DFT results

TaNbAl6 [C2/m], +1.6% uniaxial strain along [001] / r2SCAN meta-GGA / mean atomic volume 15.8 Å³ per atom